Computed values

Hf3C2Sb [#194] was studied in DFT (PBEsol), where its density of states within about 0.4 eV of the Fermi level equals 0.333 states/eV per atom.
A (100) slab of Hg2CdSTe2 [#44] (film 11.2 angstroms in thickness) was studied in DFT (PBEsol), where its electron affinity equals 4.59 eV.
Within DFT (PBEsol), neutral aluminum on the cobalt site (next to 12 Co) in AlCo7 [#225] (32-atom supercell, Al-rich conditions) is found to have a formation energy of -1.03 eV.
Ga2In2P3As [#38] was studied in DFT (r2SCAN), where its computed widest gap near the Fermi level equals 1.015 eV and its computed gap between filled and empty levels equals 1.015 eV.
Within DFT (PBEsol), Co2Y5Si [#69] is found to have a density of states within about 0.4 eV of the Fermi level of 1.024 states/eV per atom.
Within hybrid DFT (HSE06), a neutral Se vacancy (next to 1 Sn and 2 Ti) in a sheet of ZrTi2SnSe8 (24-atom cell) (remark: doubtful) is found to have an electron affinity of 5.06 eV.
Within DFT (PBEsol), neutral oxygen at an interstitial site in PdRbCsSe2 [#44] (35-atom supercell, elemental reference states) is found to have a formation energy of -1.21 eV.
Within DFT (r2SCAN), AlIn5P4Sb2 [#8] is found to have a lattice constant a of 22.26 Å, a lattice constant b of 4.285 Å, a lattice constant c of 7.404 Å, a density of 4.828 g/cm³, a mean distance to the nearest neighbour of 2.546 Å and a β of the conventional cell of 109.3 °.
Hf substituting for V in BiVO4 [Pnna] (1 in 8) was studied in DFT (PBEsol), where its computed widest gap near the Fermi level equals 2.037 eV and its computed gap between filled and empty levels equals 0.000 eV.
Within hybrid DFT (HSE06), tellurium-site selenium (next to 2 Na and 3 Zr) in ZrCuNaTe3 [#62] (1-in-24 replacement) is found to have a computed widest gap near the Fermi level of 0.586 eV and a computed gap between filled and empty levels of 0.586 eV.
Within DFT (r2SCAN), the neutral carbon vacancy in TlRbC2O6 [#148] (30-atom supercell, elemental reference states) is found to have a formation energy of 6.22 eV.
Within hybrid DFT (HSE06), BiAu5Mg [#123] is found to have a density of states within about 0.4 eV of the Fermi level of 0.308 states/eV per atom.
Within TM, CuNiS4 [#15] is found to have a density of states within about 0.4 eV of the Fermi level of 0.512 states/eV per atom.
MgLaY [I4mm] was studied in DFT (PBEsol), where its computed band gap equals 0.00 eV.
Within hybrid DFT (HSE06), the (110) surface of Ag8Sb [I4/mmm] (12.3 Å film) is found to have a computed band gap of 0.00 eV.
Al3NbTi2 [#65] was studied in PET-OMat-S (machine-learned potential), where its bulk modulus equals 122 GPa.
Cu3Ag2 [#166] was studied in hybrid DFT (HSE06), where its density of states within about 0.2 eV of the Fermi level equals 0.234 states/eV per atom.
Oxygen-site selenium in GaLi3Cs2O4 [#72] (1-in-16 replacement) was studied in hybrid DFT (HSE06), where its computed widest gap near the Fermi level equals 4.629 eV and its computed gap between filled and empty levels equals 4.629 eV.
A (11-20) slab of Co3Mn3Si2 [#160] (film 5.9 angstroms in thickness) was studied in DFT (PBEsol) (remark: doubtful: the cells may be in different spin or electronic states, so their differences needn't come from the stated change), where its density of states within about 0.2 eV of the Fermi level equals 0.762 states/eV per atom, its spin polarisation near the Fermi level equals 25.65 % and its largest spin moment on one atom equals 3.176 μB.
NbTi3C2N2 [#160] was studied in DFT (r2SCAN), where its density of states within about 0.2 eV of the Fermi level equals 0.359 states/eV per atom.
Within r2SCAN+SOC, indium-site silver in InZnPd4Sc2 [#166] (1-in-4 replacement) is found to have a density of states within about 0.4 eV of the Fermi level of 0.528 states/eV per atom.
Mg2SeIBr [#12] was studied in rVV10, where its volume equals 26.9 Å³ per atom.
The (010) surface of Cd3HgSeTe3 [Cm] (9.1 Å film) was studied in DFT (r2SCAN), where its ionization energy equals 5.57 eV.
Within DFT (PBEsol), a (010) slab of AgRhSr4 (around 14 Å in thickness, indices relative to the ordered structure's axes, outermost Sr exchanged for Ca) is found to have a density of states within about 0.2 eV of the Fermi level of 0.669 states/eV per atom.